DFT results

compound; space group; theory; remark; energy of mixing from BeSe and BeS in the F-43m structure [meV/atom]
Be4Se3S; P-43m, no. 215; PET-OMat-S (machine-learned potential); -; 11.49
Be4SeS3; P-43m; PET-OMat-S (machine-learned potential); -; 12.09
Be2SeS; P-4m2; PW91; doubtful: it includes the strain energy of another functional's geometry; 15.79